First-principles data

Q: What does r²SCAN+rVV10 give for TlAgICl in P3m1?
A: The energy separation between the two highest valence bands is 0.00 eV.

Task: estimate the r²SCAN result for Al8Ir2V in Immm.
Answer: C44 113 GPa, C55 122 GPa and C66 101 GPa

Task: estimate the r²SCAN result for KBa2Os3O12 in R-3m.
Answer: avg. Bader charge (K) 0.87 e, avg. Bader charge (Ba) 1.68 e, avg. Bader charge (Os) 2.64 e and avg. Bader charge (O) -1.01 e

Task: estimate the r²SCAN shifted to the HSE06 gap result for LiAg3Np2S6 in C2/m.
Answer: long-wavelength limit of the optical refractive index n_∞ 2.85, high-frequency relative permittivity 8.15, real refractive index (589 nm) 3.15, birefringence in the long-wavelength limit 0.283, Δn(589 nm) 0.604 and threshold energy for direct absorption of 1 per micrometer 1.60 eV